DFT results

When GaBSi₄P₂ (space group #82) is calculated with PBEsol, the ΔEf is -0.06 eV atom⁻¹.